First-principles data

When ordered W<sub>0.5</sub>Mo<sub>0.5</sub>SeTe (space group No. 164) is calculated with PBEsol+DMFT, the largest lasting moment of a d shell in the paramagnet is 0.046 μB and the largest instantaneous moment of a d shell is 1.774 μB.
When Br substituting for Cl (6-fold site) in Li6FeCl8 (space group Fm-3m) (6.25% Br) is calculated with PBEsol+DMFT, the largest lasting moment of a d shell in the paramagnet is 3.868 μB and the largest instantaneous moment of a d shell is 3.885 μB.
When an Ag atom occupying a Pt lattice site (Ag<sub>Pt</sub>) (site 1 of 4) in Sc<sub>2</sub>Pt<sub>9</sub>Ni (space group No. 123) (sublattice concentration 1/18) is calculated with PBEsol+DMFT, the largest lasting moment of a d shell in the paramagnet is 0.480 μB and the largest instantaneous moment of a d shell is 1.067 μB.
When CoCu<sub>3</sub>Al<sub>2</sub> (space group No. 12) is calculated with PBEsol+DMFT, the largest lasting moment of a d shell in the paramagnet is 1.078 μB, the largest instantaneous moment of a d shell is 1.672 μB and the mass enhancement of the quasiparticles is 2.770.
We ran PBEsol+DMFT on a Mg atom occupying a La lattice site (Mg<sub>La</sub>) in rhombohedral perovskite LaCuO<sub>3</sub> (25% Mg doping) and found that its largest lasting moment of a d shell in the paramagnet is 0.107 μB and its largest instantaneous moment of a d shell is 0.935 μB.
We ran PBEsol+DMFT on cubic perovskite BaMoO3 (space group Pm-3m) and found that its largest lasting moment of a d shell in the paramagnet is 0.491 μB and its largest instantaneous moment of a d shell is 1.792 μB.
When a (110) slab of Ti<sub>2</sub>MoCu (space group No. 225) (4.3 Å slab) is calculated with PBEsol+DMFT, the largest lasting moment of a d shell in the paramagnet is 0.221 μB, the largest instantaneous moment of a d shell is 1.780 μB and the mass enhancement of the quasiparticles is 1.196.
We ran PBEsol+DMFT on a (010) slab of WCrO<sub>4</sub> (space group No. 65) (6.7 Å slab) (remark: not the ground state) and found that its largest lasting moment of a d shell in the paramagnet is 3.736 μB and its largest instantaneous moment of a d shell is 3.827 μB.
When Ta<sub>2</sub>WMn (space group No. 225) is calculated with PBEsol+DMFT, the largest lasting moment of a d shell in the paramagnet is 0.274 μB, the largest instantaneous moment of a d shell is 1.977 μB and the mass enhancement of the quasiparticles is 1.211.
When BaAgCrTe<sub>3</sub> (space group No. 11) is calculated with PBEsol+DMFT, the largest lasting moment of a d shell in the paramagnet is 3.496 μB and the largest instantaneous moment of a d shell is 3.680 μB.
When a (110) slab of HfIrCoAl (space group No. 216) (4.3 Å slab) is calculated with PBEsol+DMFT, the largest lasting moment of a d shell in the paramagnet is 0.181 μB, the largest instantaneous moment of a d shell is 1.430 μB and the mass enhancement of the quasiparticles is 1.236.
When ordered Sr<sub>0.5</sub>Ca<sub>0.5</sub>Ni<sub>2</sub>F<sub>6</sub> (space group No. 12) is calculated with PBEsol+DMFT, the largest lasting moment of a d shell in the paramagnet is 1.932 μB and the largest instantaneous moment of a d shell is 1.949 μB.
When a film with its surfaces parallel to the (110) planes of Cs<sub>2</sub>TlMnCl<sub>6</sub> (~8 Å thick, indexed on the ordered crystal's axes, outermost Cl replaced by Br) is calculated with PBEsol+DMFT, the largest lasting moment of a d shell in the paramagnet is 4.115 μB and the largest instantaneous moment of a d shell is 4.210 μB.
When VSnSe<sub>4</sub> (space group No. 2) is calculated with PBEsol+DMFT, the largest lasting moment of a d shell in the paramagnet is 1.014 μB, the largest instantaneous moment of a d shell is 2.016 μB and the mass enhancement of the quasiparticles is 1.741.
When neutral antisite Zn on the Fe sublattice (Zn<sub>Fe</sub>) in ScFeZn<sub>4</sub> (space group No. 216) (supercell of 24 atoms) is calculated with PBEsol+DMFT, the largest lasting moment of a d shell in the paramagnet is 0.455 μB and the largest instantaneous moment of a d shell is 1.836 μB.
When Ir<sub>3</sub>Co (space group No. 47) is calculated with PBEsol+DMFT, the largest lasting moment of a d shell in the paramagnet is 0.558 μB and the largest instantaneous moment of a d shell is 1.596 μB.
We ran PBEsol+DMFT on a (010) slab of cobalt pyrovanadate (Co<sub>2</sub>V<sub>2</sub>O<sub>7</sub>) (space group No. 12) (12.7 Å slab) and found that its largest lasting moment of a d shell in the paramagnet is 2.893 μB and its largest instantaneous moment of a d shell is 2.920 μB.
We ran PBEsol+DMFT on the (10-10) surface of Zr2NiP2 (space group P63/mmc) (6.5 Å film) and found that its largest lasting moment of a d shell in the paramagnet is 0.070 μB, its largest instantaneous moment of a d shell is 1.024 μB and its mass enhancement of the quasiparticles is 1.089.
When NbMoSe<sub>3</sub>Te (space group No. 44) is calculated with PBEsol+DMFT, the largest lasting moment of a d shell in the paramagnet is 0.231 μB, the largest instantaneous moment of a d shell is 1.778 μB and the mass enhancement of the quasiparticles is 1.149.
We ran PBEsol+DMFT on Ti2ZnN (space group P63/mmc) and found that its largest lasting moment of a d shell in the paramagnet is 0.090 μB and its largest instantaneous moment of a d shell is 1.574 μB.
We ran PBEsol+DMFT on a (001) slab of VAlF<sub>5</sub> (space group No. 71) (3.8 Å slab) and found that its largest lasting moment of a d shell in the paramagnet is 2.988 μB and its largest instantaneous moment of a d shell is 3.011 μB.
We ran PBEsol+DMFT on MnCo<sub>3</sub>Al<sub>4</sub> (space group No. 123) and found that its largest lasting moment of a d shell in the paramagnet is 2.000 μB and its largest instantaneous moment of a d shell is 2.599 μB.
We ran PBEsol+DMFT on a neutral missing Ta atom (V<sub>Ta</sub>) in Ti<sub>2</sub>Ta<sub>2</sub>Co (space group No. 139) (supercell of 25 atoms) and found that its largest lasting moment of a d shell in the paramagnet is 0.338 μB and its largest instantaneous moment of a d shell is 1.633 μB.
When a Ta atom occupying a vanadium lattice site (Ta<sub>V</sub>) in MoVSe<sub>2</sub>Te<sub>2</sub> (space group No. 187) (sublattice concentration 1/4) is calculated with PBEsol+DMFT, the largest lasting moment of a d shell in the paramagnet is 0.897 μB and the largest instantaneous moment of a d shell is 1.991 μB.
We ran PBEsol+DMFT on a film with its surfaces parallel to the (100) planes of Lu<sub>2</sub>Ni<sub>2</sub>In (roughly 7 angstroms thick) and found that its largest lasting moment of a d shell in the paramagnet is 0.045 μB, its largest instantaneous moment of a d shell is 1.002 μB and its mass enhancement of the quasiparticles is 1.095.
When a Mn atom occupying a Ge lattice site (Mn<sub>Ge</sub>) in copper germanium selenide (Cu<sub>2</sub>GeSe<sub>3</sub>) (space group No. 8) (sublattice concentration 1/5) is calculated with PBEsol+DMFT, the largest lasting moment of a d shell in the paramagnet is 4.146 μB and the largest instantaneous moment of a d shell is 4.229 μB.
We ran PBEsol+DMFT on a neutral native Sr interstitial (Sr<sub>i</sub>) in SrNi<sub>4</sub>SbAs<sub>2</sub> (space group No. 123) (supercell of 32 atoms) and found that its largest lasting moment of a d shell in the paramagnet is 0.143 μB and its largest instantaneous moment of a d shell is 0.986 μB.
When a Nb atom occupying a Ge lattice site (Nb<sub>Ge</sub>) (site 2 of 2) in alpha-germanium nitride (sublattice concentration 1/12) is calculated with PBEsol+DMFT, the largest lasting moment of a d shell in the paramagnet is 0.832 μB and the largest instantaneous moment of a d shell is 1.599 μB.
We ran PBEsol+DMFT on a film with its surfaces parallel to the (10-10) planes of KCoCl<sub>3</sub> (~12 Å thick, indexed on the ordered crystal's axes, outermost K replaced by Na) and found that its largest lasting moment of a d shell in the paramagnet is 2.851 μB and its largest instantaneous moment of a d shell is 2.878 μB.
When a (110) slab of FeCo<sub>4</sub>Pt<sub>5</sub> (space group No. 47) (4.3 Å slab) is calculated with PBEsol+DMFT, the largest lasting moment of a d shell in the paramagnet is 2.965 μB and the largest instantaneous moment of a d shell is 3.091 μB.
We ran PBEsol+DMFT on ZrTaNbN (space group No. 99) and found that its largest lasting moment of a d shell in the paramagnet is 0.126 μB, its largest instantaneous moment of a d shell is 1.733 μB and its mass enhancement of the quasiparticles is 1.053.
When the (110) surface of Fe4PtNi (space group Pmmm) (4.2 Å film) is calculated with PBEsol+DMFT, the largest lasting moment of a d shell in the paramagnet is 2.633 μB and the largest instantaneous moment of a d shell is 2.832 μB.